DFT results

According to HSE06-D3(BJ)//r²SCAN+rVV10, the reaction O-Si(SiCl3)Cl2* + H2O → O-SiCl2(OH)* + SiHCl3 (co-reactant's ligand exchange; following O-H* + Si2Cl6 → O-Si(SiCl3)Cl2* + HCl; the grafted Si is bonded to one O of the surface; SiCl3 = trichlorosilyl) on (101) surface of α-cristobalite SiO2 with 4.9 Q³ silanols per nm² (A_cell = 1.63 nm²) (remark: not checked against measurements) has a reactant adsorption energy (negative if bound) of -0.68 eV and a reaction energy from separated reactants to separated products at the most favorable site found of -1.03 eV.